crystal & space group & case & functional & remark & initial-state O 1s binding-energy shift from the perfect crystal (one atom 3.1 Å from the defect's centre, the lower in value of 2 sorts there) [eV] & initial-state O 1s binding-energy shift from the perfect crystal (mean over 2 atoms 3.1 Å from the defect's centre, the higher in value of 2 sorts there) [eV] & initial-state O 1s binding-energy shift from the perfect crystal (one atom 3.5 Å from the defect's centre) [eV] & initial-state O 1s binding-energy shift from the perfect crystal (one atom 3.8 Å from the defect's centre) [eV] & initial-state O 1s binding-energy shift from the perfect crystal (one atom 4.1 Å from the defect's centre) [eV] & initial-state O 1s binding-energy shift from the perfect crystal (one atom 4.7 Å from the defect's centre) [eV] \\
\hline
monoclinic HfO2 & P21/c & Sr on Hf's site next to interstitial Cu, charge +1 & r²SCAN & such values missed their lab check & 0.27 & 1.58 & -0.21 & -0.32 & 0.52 & 0.49 \\